Computed values

| crystal | space group | system | functional | average surface formation energy [J/m2] | half the trace of the mean surface stress tensor (tensile positive) [N/m] |
|---|---|---|---|---|---|
| YRu₃Si₂(112̄1) slab | No. 191 | outermost layer Ru, subsurface YRu₂Si₂ and, on the other side, outermost layer YRu₂Si₂, subsurface Ru | DFT-r2SCAN | 1.91 | 2.4 |